Simulation summary

Q: What does scalar-relativistic r²SCAN give for an isolated K⁰–Ba⁰ atom pair (lowest electronic state found, the interaction energy over the bare nuclei's repulsion) (remark: not checked against measurements)?
A: The ratio of the interatomic potential to the unscreened nuclear Coulomb repulsion at 2 Å is 0.00101, the ratio of the interatomic potential to the unscreened nuclear Coulomb repulsion at 2.2 Å is 0.000618, the ratio of the interatomic potential to the unscreened nuclear Coulomb repulsion at 2.4 Å is 0.000383, the ratio of the interatomic potential to the unscreened nuclear Coulomb repulsion at 2.6 Å is 0.000244, the ratio of the interatomic potential to the unscreened nuclear Coulomb repulsion at 2.8 Å is 0.000155 and the ratio of the interatomic potential to the unscreened nuclear Coulomb repulsion at 3 Å is 9.27e-05.

Task: estimate the scalar-relativistic r²SCAN result for an isolated pair of neutral Ga and Sb atoms (lowest electronic state found, the interaction energy over the bare nuclei's repulsion) (remark: not checked against measurements).
Answer: ratio of the interatomic potential to the unscreened nuclear Coulomb repulsion at 0.7 Å 0.0231, ratio of the interatomic potential to the unscreened nuclear Coulomb repulsion at 0.8 Å 0.0162, ratio of the interatomic potential to the unscreened nuclear Coulomb repulsion at 0.9 Å 0.0111, ratio of the interatomic potential to the unscreened nuclear Coulomb repulsion at 1 Å 0.00751, ratio of the interatomic potential to the unscreened nuclear Coulomb repulsion at 1.1 Å 0.00512 and ratio of the interatomic potential to the unscreened nuclear Coulomb repulsion at 1.2 Å 0.00352

Q: What does scalar-relativistic r²SCAN give for an isolated Kr⁰–Re⁰ atom pair (lowest electronic state found, the interaction energy over the bare nuclei's repulsion) (remark: not checked against measurements; lacks spin-orbit coupling, which matters here)?
A: The ratio of the interatomic potential to the unscreened nuclear Coulomb repulsion at 1.8 Å is 0.000409, the ratio of the interatomic potential to the unscreened nuclear Coulomb repulsion at 2 Å is 0.000229, the ratio of the interatomic potential to the unscreened nuclear Coulomb repulsion at 2.2 Å is 0.000127, the ratio of the interatomic potential to the unscreened nuclear Coulomb repulsion at 2.4 Å is 7.46e-05, the ratio of the interatomic potential to the unscreened nuclear Coulomb repulsion at 2.6 Å is 4.58e-05 and the ratio of the interatomic potential to the unscreened nuclear Coulomb repulsion at 2.8 Å is 2.88e-05.

Task: estimate the scalar-relativistic r²SCAN result for an isolated Mo⁰–Cd⁰ atom pair (lowest electronic state found, the interaction energy over the bare nuclei's repulsion) (remark: not checked against measurements).
Answer: ratio of the interatomic potential to the unscreened nuclear Coulomb repulsion at 0.35 Å 0.0974, ratio of the interatomic potential to the unscreened nuclear Coulomb repulsion at 0.4 Å 0.0765, ratio of the interatomic potential to the unscreened nuclear Coulomb repulsion at 0.45 Å 0.0612, ratio of the interatomic potential to the unscreened nuclear Coulomb repulsion at 0.5 Å 0.0501, ratio of the interatomic potential to the unscreened nuclear Coulomb repulsion at 0.6 Å 0.0345 and ratio of the interatomic potential to the unscreened nuclear Coulomb repulsion at 0.7 Å 0.0237

Task: estimate the scalar-relativistic r²SCAN result for an isolated He⁰–Se⁰ atom pair (lowest electronic state found, the interaction energy over the bare nuclei's repulsion) (remark: not checked against measurements).
Answer: ratio of the interatomic potential to the unscreened nuclear Coulomb repulsion at 2.2 Å 0.000858, ratio of the interatomic potential to the unscreened nuclear Coulomb repulsion at 2.4 Å 0.000480, ratio of the interatomic potential to the unscreened nuclear Coulomb repulsion at 2.6 Å 0.000263 and ratio of the interatomic potential to the unscreened nuclear Coulomb repulsion at 2.8 Å 0.000141

Q: What does scalar-relativistic r²SCAN give for an isolated He⁰–Sr⁰ atom pair (lowest electronic state found, the interaction energy over the bare nuclei's repulsion) (remark: not checked against measurements)?
A: The ratio of the interatomic potential to the unscreened nuclear Coulomb repulsion at 0.07 Å is 0.583, the ratio of the interatomic potential to the unscreened nuclear Coulomb repulsion at 0.1 Å is 0.488, the ratio of the interatomic potential to the unscreened nuclear Coulomb repulsion at 0.125 Å is 0.424, the ratio of the interatomic potential to the unscreened nuclear Coulomb repulsion at 0.15 Å is 0.369, the ratio of the interatomic potential to the unscreened nuclear Coulomb repulsion at 0.2 Å is 0.284 and the ratio of the interatomic potential to the unscreened nuclear Coulomb repulsion at 0.25 Å is 0.227.

Q: What does scalar-relativistic r²SCAN give for an isolated Be⁰–Na⁰ atom pair (lowest electronic state found, the interaction energy over the bare nuclei's repulsion) (remark: not checked against measurements)?
A: The ratio of the interatomic potential to the unscreened nuclear Coulomb repulsion at 0.25 Å is 0.280, the ratio of the interatomic potential to the unscreened nuclear Coulomb repulsion at 0.3 Å is 0.236, the ratio of the interatomic potential to the unscreened nuclear Coulomb repulsion at 0.35 Å is 0.205, the ratio of the interatomic potential to the unscreened nuclear Coulomb repulsion at 0.4 Å is 0.177, the ratio of the interatomic potential to the unscreened nuclear Coulomb repulsion at 0.45 Å is 0.150 and the ratio of the interatomic potential to the unscreened nuclear Coulomb repulsion at 0.5 Å is 0.126.

Q: What does scalar-relativistic r²SCAN give for an isolated pair of neutral Ne and Xe atoms (lowest electronic state found, the interaction energy over the bare nuclei's repulsion) (remark: this method missed its lab check on noble gases' repulsion below 80 eV)?
A: The ratio of the interatomic potential to the unscreened nuclear Coulomb repulsion at 3 Å is 2.8e-05 and the ratio of the interatomic potential to the unscreened nuclear Coulomb repulsion at 3.25 Å is 7.13e-06.

Q: What does scalar-relativistic r²SCAN give for an isolated Li⁰–Ta⁰ atom pair (lowest electronic state found, the interaction energy over the bare nuclei's repulsion) (remark: not checked against measurements; lacks spin-orbit coupling, which matters here)?
A: The ratio of the interatomic potential to the unscreened nuclear Coulomb repulsion at 2.2 Å is -0.000540.

Task: estimate the scalar-relativistic r²SCAN result for an isolated Sn⁰–Pb⁰ atom pair (lowest electronic state found, the interaction energy over the bare nuclei's repulsion) (remark: not checked against measurements).
Answer: ratio of the interatomic potential to the unscreened nuclear Coulomb repulsion at 0.4 Å 0.0601, ratio of the interatomic potential to the unscreened nuclear Coulomb repulsion at 0.45 Å 0.0475, ratio of the interatomic potential to the unscreened nuclear Coulomb repulsion at 0.5 Å 0.0383, ratio of the interatomic potential to the unscreened nuclear Coulomb repulsion at 0.6 Å 0.0260, ratio of the interatomic potential to the unscreened nuclear Coulomb repulsion at 0.7 Å 0.0176 and ratio of the interatomic potential to the unscreened nuclear Coulomb repulsion at 0.8 Å 0.0121

Task: estimate the scalar-relativistic r²SCAN result for an isolated pair of neutral K and Sb atoms (lowest electronic state found, the interaction energy over the bare nuclei's repulsion) (remark: not checked against measurements).
Answer: ratio of the interatomic potential to the unscreened nuclear Coulomb repulsion at 2 Å 0.000625, ratio of the interatomic potential to the unscreened nuclear Coulomb repulsion at 2.2 Å 0.000360, ratio of the interatomic potential to the unscreened nuclear Coulomb repulsion at 2.4 Å 0.000114, ratio of the interatomic potential to the unscreened nuclear Coulomb repulsion at 2.6 Å -4.58e-05 and ratio of the interatomic potential to the unscreened nuclear Coulomb repulsion at 2.8 Å -0.000153

Task: estimate the scalar-relativistic r²SCAN result for an isolated H⁰–Au⁰ atom pair (lowest electronic state found, the interaction energy over the bare nuclei's repulsion) (remark: not checked against measurements).
Answer: ratio of the interatomic potential to the unscreened nuclear Coulomb repulsion at 1.3 Å -0.00297

Q: What does scalar-relativistic r²SCAN give for an isolated Ti⁰–Hg⁰ atom pair (lowest electronic state found, the interaction energy over the bare nuclei's repulsion) (remark: not checked against measurements; r2SCAN's free Ti atom has a configuration that isn't the lowest in CCSD(T))?
A: The ratio of the interatomic potential to the unscreened nuclear Coulomb repulsion at 1 Å is 0.00672, the ratio of the interatomic potential to the unscreened nuclear Coulomb repulsion at 1.1 Å is 0.00480, the ratio of the interatomic potential to the unscreened nuclear Coulomb repulsion at 1.2 Å is 0.00345, the ratio of the interatomic potential to the unscreened nuclear Coulomb repulsion at 1.3 Å is 0.00251, the ratio of the interatomic potential to the unscreened nuclear Coulomb repulsion at 1.4 Å is 0.00184 and the ratio of the interatomic potential to the unscreened nuclear Coulomb repulsion at 1.5 Å is 0.00134.

Task: estimate the scalar-relativistic r²SCAN result for an isolated Na⁰–Nb⁰ atom pair (lowest electronic state found, the interaction energy over the bare nuclei's repulsion) (remark: not checked against measurements).
Answer: ratio of the interatomic potential to the unscreened nuclear Coulomb repulsion at 0.2 Å 0.263, ratio of the interatomic potential to the unscreened nuclear Coulomb repulsion at 0.25 Å 0.204, ratio of the interatomic potential to the unscreened nuclear Coulomb repulsion at 0.3 Å 0.159, ratio of the interatomic potential to the unscreened nuclear Coulomb repulsion at 0.35 Å 0.127, ratio of the interatomic potential to the unscreened nuclear Coulomb repulsion at 0.4 Å 0.104 and ratio of the interatomic potential to the unscreened nuclear Coulomb repulsion at 0.45 Å 0.0859

Q: What does scalar-relativistic r²SCAN give for an isolated Te⁰–Bi⁰ atom pair (lowest electronic state found, the interaction energy over the bare nuclei's repulsion) (remark: not checked against measurements; lacks spin-orbit coupling, which matters here)?
A: The ratio of the interatomic potential to the unscreened nuclear Coulomb repulsion at 2 Å is 0.000131, the ratio of the interatomic potential to the unscreened nuclear Coulomb repulsion at 2.2 Å is -9.24e-06 and the ratio of the interatomic potential to the unscreened nuclear Coulomb repulsion at 2.4 Å is -7.86e-05.

Q: What does scalar-relativistic r²SCAN give for an isolated P⁰–Ge⁰ atom pair (lowest electronic state found, the interaction energy over the bare nuclei's repulsion) (remark: not checked against measurements)?
A: The ratio of the interatomic potential to the unscreened nuclear Coulomb repulsion at 1.8 Å is -0.000606 and the ratio of the interatomic potential to the unscreened nuclear Coulomb repulsion at 2 Å is -0.000941.

Task: estimate the scalar-relativistic r²SCAN result for an isolated K⁰–Sr⁰ atom pair (lowest electronic state found, the interaction energy over the bare nuclei's repulsion) (remark: not checked against measurements).
Answer: ratio of the interatomic potential to the unscreened nuclear Coulomb repulsion at 1.2 Å 0.00811, ratio of the interatomic potential to the unscreened nuclear Coulomb repulsion at 1.3 Å 0.00625, ratio of the interatomic potential to the unscreened nuclear Coulomb repulsion at 1.4 Å 0.00486, ratio of the interatomic potential to the unscreened nuclear Coulomb repulsion at 1.5 Å 0.00380, ratio of the interatomic potential to the unscreened nuclear Coulomb repulsion at 1.6 Å 0.00298 and ratio of the interatomic potential to the unscreened nuclear Coulomb repulsion at 1.8 Å 0.00185

Q: What does scalar-relativistic r²SCAN give for an isolated Ni⁰–I⁰ atom pair (lowest electronic state found, the interaction energy over the bare nuclei's repulsion) (remark: not checked against measurements)?
A: The ratio of the interatomic potential to the unscreened nuclear Coulomb repulsion at 0.7 Å is 0.0225, the ratio of the interatomic potential to the unscreened nuclear Coulomb repulsion at 0.8 Å is 0.0157, the ratio of the interatomic potential to the unscreened nuclear Coulomb repulsion at 0.9 Å is 0.0108, the ratio of the interatomic potential to the unscreened nuclear Coulomb repulsion at 1 Å is 0.00728, the ratio of the interatomic potential to the unscreened nuclear Coulomb repulsion at 1.1 Å is 0.00492 and the ratio of the interatomic potential to the unscreened nuclear Coulomb repulsion at 1.2 Å is 0.00336.

Task: estimate the scalar-relativistic r²SCAN result for an isolated Li⁰–Ru⁰ atom pair (lowest electronic state found, the interaction energy over the bare nuclei's repulsion) (remark: not checked against measurements).
Answer: ratio of the interatomic potential to the unscreened nuclear Coulomb repulsion at 0.35 Å 0.148, ratio of the interatomic potential to the unscreened nuclear Coulomb repulsion at 0.4 Å 0.119, ratio of the interatomic potential to the unscreened nuclear Coulomb repulsion at 0.45 Å 0.0962, ratio of the interatomic potential to the unscreened nuclear Coulomb repulsion at 0.5 Å 0.0782, ratio of the interatomic potential to the unscreened nuclear Coulomb repulsion at 0.6 Å 0.0531 and ratio of the interatomic potential to the unscreened nuclear Coulomb repulsion at 0.7 Å 0.0370

Task: estimate the scalar-relativistic r²SCAN result for an isolated B⁰–Os⁰ atom pair (lowest electronic state found, the interaction energy over the bare nuclei's repulsion) (remark: not checked against measurements).
Answer: ratio of the interatomic potential to the unscreened nuclear Coulomb repulsion at 0.5 Å 0.0538 and ratio of the interatomic potential to the unscreened nuclear Coulomb repulsion at 0.6 Å 0.0360

Q: What does scalar-relativistic r²SCAN give for an isolated pair of neutral He and Re atoms (lowest electronic state found, the interaction energy over the bare nuclei's repulsion) (remark: not checked against measurements; lacks spin-orbit coupling, which matters here)?
A: The ratio of the interatomic potential to the unscreened nuclear Coulomb repulsion at 0.6 Å is 0.0397, the ratio of the interatomic potential to the unscreened nuclear Coulomb repulsion at 0.7 Å is 0.0273, the ratio of the interatomic potential to the unscreened nuclear Coulomb repulsion at 0.8 Å is 0.0191, the ratio of the interatomic potential to the unscreened nuclear Coulomb repulsion at 0.9 Å is 0.0134, the ratio of the interatomic potential to the unscreened nuclear Coulomb repulsion at 1 Å is 0.00943 and the ratio of the interatomic potential to the unscreened nuclear Coulomb repulsion at 1.1 Å is 0.00661.

Task: estimate the scalar-relativistic r²SCAN result for an isolated Y⁰–Xe⁰ atom pair (lowest electronic state found, the interaction energy over the bare nuclei's repulsion) (remark: not checked against measurements).
Answer: ratio of the interatomic potential to the unscreened nuclear Coulomb repulsion at 3.75 Å 2.65e-06

Task: estimate the scalar-relativistic r²SCAN result for an isolated pair of neutral F and I atoms (lowest electronic state found, the interaction energy over the bare nuclei's repulsion) (remark: not checked against measurements).
Answer: ratio of the interatomic potential to the unscreened nuclear Coulomb repulsion at 1.8 Å -0.000741

Task: estimate the scalar-relativistic r²SCAN result for an isolated V⁰–Hf⁰ atom pair (lowest electronic state found, the interaction energy over the bare nuclei's repulsion) (remark: not checked against measurements; r2SCAN's free V atom has a configuration that isn't the lowest in CCSD(T); lacks spin-orbit coupling, which matters here).
Answer: ratio of the interatomic potential to the unscreened nuclear Coulomb repulsion at 1.6 Å 0.000198, ratio of the interatomic potential to the unscreened nuclear Coulomb repulsion at 1.8 Å -6.54e-05 and ratio of the interatomic potential to the unscreened nuclear Coulomb repulsion at 2 Å -0.000151

Q: What does scalar-relativistic r²SCAN give for an isolated Al⁰–P⁰ atom pair (lowest electronic state found, the interaction energy over the bare nuclei's repulsion) (remark: not checked against measurements)?
A: The ratio of the interatomic potential to the unscreened nuclear Coulomb repulsion at 1.5 Å is 0.00293, the ratio of the interatomic potential to the unscreened nuclear Coulomb repulsion at 1.6 Å is 0.00145, the ratio of the interatomic potential to the unscreened nuclear Coulomb repulsion at 1.8 Å is -0.000372 and the ratio of the interatomic potential to the unscreened nuclear Coulomb repulsion at 2 Å is -0.00148.

Task: estimate the scalar-relativistic r²SCAN result for an isolated pair of neutral C and W atoms (lowest electronic state found, the interaction energy over the bare nuclei's repulsion) (remark: not checked against measurements).
Answer: ratio of the interatomic potential to the unscreened nuclear Coulomb repulsion at 0.2 Å 0.221, ratio of the interatomic potential to the unscreened nuclear Coulomb repulsion at 0.25 Å 0.168, ratio of the interatomic potential to the unscreened nuclear Coulomb repulsion at 0.3 Å 0.131, ratio of the interatomic potential to the unscreened nuclear Coulomb repulsion at 0.35 Å 0.103, ratio of the interatomic potential to the unscreened nuclear Coulomb repulsion at 0.4 Å 0.0818 and ratio of the interatomic potential to the unscreened nuclear Coulomb repulsion at 0.45 Å 0.0653

Task: estimate the scalar-relativistic r²SCAN result for an isolated Li⁰–F⁰ atom pair (lowest electronic state found, the interaction energy over the bare nuclei's repulsion) (remark: not checked against measurements).
Answer: ratio of the interatomic potential to the unscreened nuclear Coulomb repulsion at 1.2 Å -0.0115

Task: estimate the scalar-relativistic r²SCAN result for an isolated Ti⁰–Tc⁰ atom pair (lowest electronic state found, the interaction energy over the bare nuclei's repulsion) (remark: not checked against measurements).
Answer: ratio of the interatomic potential to the unscreened nuclear Coulomb repulsion at 0.25 Å 0.180, ratio of the interatomic potential to the unscreened nuclear Coulomb repulsion at 0.3 Å 0.144, ratio of the interatomic potential to the unscreened nuclear Coulomb repulsion at 0.35 Å 0.112, ratio of the interatomic potential to the unscreened nuclear Coulomb repulsion at 0.4 Å 0.0891, ratio of the interatomic potential to the unscreened nuclear Coulomb repulsion at 0.45 Å 0.0721 and ratio of the interatomic potential to the unscreened nuclear Coulomb repulsion at 0.5 Å 0.0589

Q: What does scalar-relativistic r²SCAN give for an isolated N⁰–N⁰ atom pair (lowest electronic state found, the interaction energy over the bare nuclei's repulsion) (remark: not checked against measurements)?
A: The ratio of the interatomic potential to the unscreened nuclear Coulomb repulsion at 0.25 Å is 0.270, the ratio of the interatomic potential to the unscreened nuclear Coulomb repulsion at 0.3 Å is 0.221, the ratio of the interatomic potential to the unscreened nuclear Coulomb repulsion at 0.35 Å is 0.186, the ratio of the interatomic potential to the unscreened nuclear Coulomb repulsion at 0.4 Å is 0.155, the ratio of the interatomic potential to the unscreened nuclear Coulomb repulsion at 0.45 Å is 0.126 and the ratio of the interatomic potential to the unscreened nuclear Coulomb repulsion at 0.5 Å is 0.0982.

Task: estimate the scalar-relativistic r²SCAN result for an isolated Cu⁰–Pt⁰ atom pair (lowest electronic state found, the interaction energy over the bare nuclei's repulsion) (remark: not checked against measurements).
Answer: ratio of the interatomic potential to the unscreened nuclear Coulomb repulsion at 0.8 Å 0.0109 and ratio of the interatomic potential to the unscreened nuclear Coulomb repulsion at 0.9 Å 0.00734

Task: estimate the scalar-relativistic r²SCAN result for an isolated As⁰–I⁰ atom pair (lowest electronic state found, the interaction energy over the bare nuclei's repulsion) (remark: not checked against measurements).
Answer: ratio of the interatomic potential to the unscreened nuclear Coulomb repulsion at 0.7 Å 0.0238, ratio of the interatomic potential to the unscreened nuclear Coulomb repulsion at 0.8 Å 0.0165, ratio of the interatomic potential to the unscreened nuclear Coulomb repulsion at 0.9 Å 0.0115, ratio of the interatomic potential to the unscreened nuclear Coulomb repulsion at 1 Å 0.00808, ratio of the interatomic potential to the unscreened nuclear Coulomb repulsion at 1.1 Å 0.00582 and ratio of the interatomic potential to the unscreened nuclear Coulomb repulsion at 1.2 Å 0.00425

Task: estimate the scalar-relativistic r²SCAN result for an isolated Na⁰–Hf⁰ atom pair (lowest electronic state found, the interaction energy over the bare nuclei's repulsion) (remark: not checked against measurements).
Answer: ratio of the interatomic potential to the unscreened nuclear Coulomb repulsion at 0.25 Å 0.166, ratio of the interatomic potential to the unscreened nuclear Coulomb repulsion at 0.3 Å 0.127, ratio of the interatomic potential to the unscreened nuclear Coulomb repulsion at 0.35 Å 0.0984, ratio of the interatomic potential to the unscreened nuclear Coulomb repulsion at 0.4 Å 0.0776, ratio of the interatomic potential to the unscreened nuclear Coulomb repulsion at 0.45 Å 0.0622 and ratio of the interatomic potential to the unscreened nuclear Coulomb repulsion at 0.5 Å 0.0503